Calculated properties

Crystal	Case	Theory	Remark	Result
reconstruction of the clean β-phase Ga2O3 (010) face, after HF adsorption (0.7 molecules nm⁻²)	cell area 1.37 nm²	r2SCAN+rVV10	a rebuilt layer, which a real surface needn't reach; from a provisional projection	pre-modification mean ICOHP of the back bonds to Ga that survive, at surface O that becomes bonded to 1 added H -5.86 eV; mean ICOHP per intact O–Ga back bond in the modified surface, surface O carrying 1 added H -5.31 eV
initially bare GaN(10-10), after adsorbing 1.0 HCl per nm²	0.99 nm² cell	r2SCAN+rVV10	from a provisional projection	pre-modification mean ICOHP of the back bonds to Ga that survive, at surface N that becomes bonded to 1 added H -7.04 eV; mean ICOHP per intact N–Ga back bond in the modified surface, surface N carrying 1 added H -5.57 eV